B3 Ta1 Ti1 V1 in Imm2, in the unit cell of VTiTaC3 by MS2 → electronic DOS in a window of about ±0.2 eV centered on the Fermi energy 0.243 states/eV per atom
Ga3AlBSb5 in R3m, +2% biaxial strain in the (0001) plane by HSE06 hybrid DFT → electronic DOS in a window of about ±0.2 eV centered on the Fermi energy 0.034 states/eV per atom, E_strain 8.357 meV atom⁻¹, half-trace of the in-plane stress tensor (compression negative) 2.414 GPa
tantalum in Im-3m, under biaxial strain of +1% in the (111) plane by DFT-LDA → electronic DOS in a window of about ±0.2 eV centered on the Fermi energy 1.330 states/eV per atom, Fermi velocity averaged over the Fermi surface 6.115 10⁵ m/s, E_strain 3.273 meV atom⁻¹, half-trace of the in-plane stress tensor (compression negative) 2.812 GPa
Al5 Co2 Ta1 in I4/mmm by HSE06 hybrid DFT → electronic DOS in a window of about ±0.2 eV centered on the Fermi energy 0.103 states/eV per atom, Hill shear modulus 121.2 GPa, E_VRH 291.0 GPa, C11 323.8 GPa, C12 89.31 GPa, C13 87.96 GPa
Mo5Cu2 in C2/m by DFT (PBEsol) → electronic DOS in a window of about ±0.2 eV centered on the Fermi energy 0.729 states/eV per atom
Fe3 Ni2 Pd3 Pt2 in Pm, shear strain of +5.4% between the [100] and [010] directions by DFT (PBEsol) → electronic DOS in a window of about ±0.2 eV centered on the Fermi energy 0.957 states/eV per atom, spin polarization P close to the Fermi level -55.23 %, max. atomic spin moment ms 2.955 μ_B, E_strain 9.237 meV atom⁻¹, shearing stress 4.223 GPa
Au2 La1 Mg1 Zn2 in C2/m by r2SCAN meta-GGA → electronic DOS in a window of about ±0.2 eV centered on the Fermi energy 0.563 states/eV per atom
F6 Hf1 Nb1 in Fm-3m by DFT (PBEsol) → electronic DOS in a window of about ±0.2 eV centered on the Fermi energy 1.223 states/eV per atom
Au5 Mn2 Sb1 in I4/mmm by DFT-LDA → electronic DOS in a window of about ±0.2 eV centered on the Fermi energy 0.596 states/eV per atom, max. atomic spin moment ms 3.690 μ_B
Al3 Pt1 Ti2 in Cmmm by r2SCAN+rVV10 → electronic DOS in a window of about ±0.2 eV centered on the Fermi energy 0.614 states/eV per atom
Mo4 Ni1 Ta1 in Cmmm by rMS-RPBEl → electronic DOS in a window of about ±0.2 eV centered on the Fermi energy 1.083 states/eV per atom
Al1 Ca5 Pb4 in P4/mmm, P = 2 GPa by BEEF-vdW → electronic DOS in a window of about ±0.2 eV centered on the Fermi energy 0.387 states/eV per atom
Ga3 La1 Pt1 in I4mm by AM05 → electronic DOS in a window of about ±0.2 eV centered on the Fermi energy 0.462 states/eV per atom
Eu2 Ge1 N2 O2 in P-3m1 by DFT (PBEsol) → electronic DOS in a window of about ±0.2 eV centered on the Fermi energy 1.516 states/eV per atom, spin polarization P close to the Fermi level 100 %, max. atomic spin moment ms 6.032 μ_B
Co1 Ta7 in Im-3m by HSE06 hybrid DFT → electronic DOS in a window of about ±0.2 eV centered on the Fermi energy 0.779 states/eV per atom
RhCoInAl in F-43m by r2SCAN meta-GGA (remark: doubtful: the cells may be in different spin or electronic states, so their differences needn't come from the stated change) → electronic DOS in a window of about ±0.2 eV centered on the Fermi energy 0.591 states/eV per atom, Fermi velocity averaged over the Fermi surface 3.224 10⁵ m/s, Hill shear modulus 57.78 GPa, E_VRH 156.7 GPa, C11 228.6 GPa, C12 158.2 GPa
Hf2S in P63/mmc, -1.6% uniaxial strain along [1-100] by WC (remark: doubtful) → electronic DOS in a window of about ±0.2 eV centered on the Fermi energy 0.515 states/eV per atom
Cu1 Mg2 in P-3m1 by DFT-LDA → electronic DOS in a window of about ±0.2 eV centered on the Fermi energy 0.352 states/eV per atom
gold, +2.4% uniaxial deformation along [110] by r2SCAN meta-GGA → electronic DOS in a window of about ±0.2 eV centered on the Fermi energy 0.270 states/eV per atom, Fermi velocity averaged over the Fermi surface 14.28 10⁵ m/s
1T-TiSe2 in P-3m1, -0.75% uniaxial strain along [11-20] by r2SCAN+rVV10 → electronic DOS in a window of about ±0.2 eV centered on the Fermi energy 0.235 states/eV per atom, Fermi velocity averaged over the Fermi surface 3.389 10⁵ m/s
Fe2 Pt1 Rh5 in I4/mmm, under biaxial strain of -1.5% in the (001) plane by r2SCAN meta-GGA → electronic DOS in a window of about ±0.2 eV centered on the Fermi energy 0.735 states/eV per atom, spin polarization P close to the Fermi level -2.20 %, max. atomic spin moment ms 3.337 μ_B, E_strain 6.550 meV atom⁻¹, half-trace of the in-plane stress tensor (compression negative) -5.198 GPa
Rb2N2F in C2/m, +3.6% shear strain between [001] and [010] by DFT-LDA → electronic DOS in a window of about ±0.2 eV centered on the Fermi energy 0.436 states/eV per atom, E_strain 1.356 meV atom⁻¹, shearing stress 0.624 GPa
Zr2TaTe6 in C2/m by DFT-LDA → electronic DOS in a window of about ±0.2 eV centered on the Fermi energy 0.484 states/eV per atom
Co2 P2 Zr1 in P-3m1 by HSEsol → electronic DOS in a window of about ±0.2 eV centered on the Fermi energy 0.513 states/eV per atom